[GGA-PBE] rhombohedral In2O6SiZn (R-3), under biaxial strain of +1% in the (0001) plane: m_e* = 0.20 m₀
[r2SCAN+rVV10] rhombohedral BiGeSbTe4 (R-3m): orientationally averaged effective hole mass (harmonic average) = 0.082 m₀
[GGA-PBEsol] tetragonal O8SiSnZn4 (I-4): formation energy per atom = -1.75 eV atom⁻¹
[GW (G0W0 from PBE)] tetragonal calcium zirconium titanium oxide Ca2ZrTiO6 (P4/mmm): calculated band-gap energy = 4.09 eV
[r2SCAN+rVV10] monoclinic tungsten rhenium oxide WRe3O12 (Pm), keeping the WMo3O12 lattice: calculated band-gap energy = 0.00 eV
[GGA-PBEsol] Cd3S2Se (Imm2): elastic-constant Debye temperature T_D = 205.3 K
[DFT-LDA] orthorhombic CN2Ti3 (Cmcm): electronic DOS in a window of about ±0.4 eV centered on the Fermi energy = 0.356 states/eV per atom
[r²SCAN] colquiriite-type CaCrF6Li, antiferromagnetic order between adjacent (0001) planes: magnetic moment = 0.00 Bohr magnetons per atom
[GGA-PBE] Mg2Co5NiB2 (P4/mbm): volume per atom = 10.6 Å^3/atom
[TPSS] CdSnMgO3 (Pmm2): calculated minimum direct band gap = 1.136 eV
[DFT-LDA] trigonal MoSeTe3W (P3m1), P = 3 GPa: volume per atom = 21.7 Å^3/atom
[GGA-PBE] GeSi2N4 (Pm), -0.75% biaxial strain in the (010) plane: m_e* = 0.41 m₀
[GGA-PBE] LaCu4Al8 (I4/mmm): electronic DOS in a window of about ±0.4 eV centered on the Fermi energy = 0.299 states/eV per atom
[GGA-PBEsol] trigonal copper gallium aluminum oxide Cu2GaAlO4 (P-3m1), under uniaxial strain of +2% in the [0001] direction: lattice parameter along the a axis = 2.896 angstrom, cell parameter along the c axis = 11.60 angstrom, crystal density = 5.674 g/cc, ⟨d_NN⟩ = 1.900 angstrom, d_min(O–first shell) = 1.878 angstrom, distance from oxygen to the furthest atom in its first coordination sphere = 1.981 angstrom
[GGA-PBE] cubic iridium silicide Ir3Si (Pm-3m): volume per atom = 14.1 Å^3/atom
[MACE-MPA-0 (machine-learned potential)] Cr6ZnGeC2 (P4/mmm) (remark: without LO-TO splitting): maximum zone-center phonon frequency (no LO-TO splitting) = 671 cm-1